DFT results

| Compound | Space group | Case | Functional | Average nearest-neighbor distance [Å] | Film thickness (nucleus to nucleus) [Å] | Shortest interatomic distance [Å] |
|---|---|---|---|---|---|---|
| Mg8Ag2In | Imm2 | (010) surface, 14.2 Å film | r2SCAN | 2.839 | 12.86 | 2.748 |
| CuBiO3 (001) | #14 | film thickness 8.4 Å | HSE06 | 1.878 | 7.053 | 1.780 |
| La2ScTe2S2 | I4/mmm | (100) surface, 4.8 Å film | r2SCAN | 2.766 | 3.496 | 2.433 |
| ordered RbCl0.8I0.2 (110) | #12 | film thickness 13.4 Å | r2SCAN | 3.196 | 12.58 | 3.018 |
| Hf4AuZnC2 (11-20) | #187 | film thickness 6.5 Å | r2SCAN | 2.265 | 4.890 | 2.098 |
| BaIrAlO6 | P312 | (11-20) surface, 5.1 Å film | r2SCAN | 1.894 | 6.519 | 1.688 |
| Zr2TiN (100) | #71 | film thickness 8.2 Å | r2SCAN | 2.115 | 6.638 | 2.041 |
| CaCu2Al2 (100) | #129 | film thickness 8.3 Å | r2SCAN | 2.538 | 7.227 | 2.397 |
| ordered HgS0.4Te0.6 (100) | #119 | film thickness 8.9 Å | r2SCAN | 2.618 | 7.996 | 2.478 |
| CdGePAs (010) | #9 | film thickness 16.5 Å | HSE06 | 2.414 | 15.53 | 2.303 |
| BaCaCdPAs (100) | #36 | film thickness 8.7 Å | HSE06 | 2.768 | 6.706 | 2.583 |
| PdAl4Si | R-3m | (11-20) surface, 8.5 Å film | r2SCAN | 2.501 | 6.578 | 2.469 |